First-principles data

Calculations on Sc2In3Ga2N7 in I4mm (at 4 GPa) with HSE06 yield a calculated smallest valence-to-conduction band gap at the same k-point of 1.657 eV. Calculations on Sr$_2$SnF$_8$ (strontium tin fluoride) in No. 12 with DD-r2SCANH yield a calculated smallest valence-to-conduction band gap at the same k-point of 10.17 eV and a median optical excitation energy of 20.22 eV. With CAM-B3LYP, we obtain for C$_6$HCl$_2$N$_3$O$_6$ in No. 5 (at 1.5 GPa) a calculated smallest valence-to-conduction band gap at the same k-point of 6.694 eV. Calculations on C7H8S in P21 (+3.6% biaxial strain in the (010) plane, other dimensions held) with M08-HX yield a calculated smallest valence-to-conduction band gap at the same k-point of 6.805 eV. With r2SCAN+D4, we obtain for In3GaPAs3 in P3m1 (-0.75% biaxial strain in the (0001) plane) a calculated smallest valence-to-conduction band gap at the same k-point of 0.229 eV. With r²SCAN, we obtain for Cu$_2$Ga$_4$S$_6$IBr in No. 1 a calculated smallest valence-to-conduction band gap at the same k-point of 1.267 eV. Calculations on post-perovskite CaPtO$_3$ (+2.25% shear strain between [100] and [010]) with LDA yield a calculated smallest valence-to-conduction band gap at the same k-point of 1.166 eV. With HSE06+D3, we obtain for C$_5$H$_5$BrIN in No. 11 a calculated smallest valence-to-conduction band gap at the same k-point of 3.163 eV.